formula; space group; system; functional; result
Ni6Sb; P4/mmm; -; DFT-r2SCAN; "length of lattice vector a 3.494 Å; unit-cell edge length c 7.236 Å"
RbKAuSb; P21/m; neutral K vacancy, 32-atom cell, from the pure elements; DFT-r2SCAN; defect formation enthalpy ΔHf 1.65 eV